When NiV2 (No. 69) is calculated with DFT-PBEsol, the volume is 11.9 Å³/atom.

When ordered Sc0.75Ga0.25N (No. 139) is calculated with DFT-PBEsol, the volume is 10.8 Å³/atom.

When ZnCd2Se3 (No. 9) is calculated with SevenNet-0 (machine-learned potential) (remark: without LO-TO splitting), the top optical phonon is 191 cm-1.

We ran PET-MAD-S 1.6 (machine-learned potential) on GeSi6C (No. 156) (biaxial ε∥ = +1%, (0001) plane) and found that its volume is 18.2 Å³/atom.

We ran DFT-HSE06 on AlCuAu4 (No. 65) and found that its density of states within about 0.2 eV of the Fermi level is 0.247 states/eV per atom.

When YLaSbTe (No. 160) is calculated with DFT-HSE06, the volume is 31.7 Å³/atom.

When AlGaIn3P5 (No. 160) is calculated with GW (G₀W₀@r2SCAN), the theoretical smallest direct gap is 1.686 eV.

We ran r2SCAN+SOC on Mg5CaP4 (No. 164) and found that its hole mass (harmonic mean over directions) is 0.361 m_e.

We ran DFT-HSE06 on Hf2Lu2O7 (No. 12) (in the unit cell of La2Hf2O7) (remark: without LO-TO splitting) and found that its top optical phonon is 743 cm-1.

We ran DFT-r2SCAN on AlIn4N3Sb2 (No. 44) and found that its density is 6.095 g/cm³, its mean distance to the nearest neighbour is 2.351 Å, its lattice constant a is 3.334 Å, its lattice constant b is 3.469 Å, its lattice constant c is 36.35 Å and its mean distance from the N site to its 4 nearest neighbours is 2.118 Å.

We ran DFT-r2SCAN on Rh2CuAl3 (P3m1) and found that its density is 6.918 g/cm³, its mean distance to the nearest neighbour is 2.518 Å, its lattice constant a is 2.793 Å, its lattice constant c is 12.45 Å and its mean distance from the Rh site to its 12 nearest neighbours is 2.721 Å.

When WInAlO6 (No. 149) (biaxial ε∥ = -2%, (10-10) plane) is calculated with BEEF-vdW, the volume is 10.6 Å³/atom.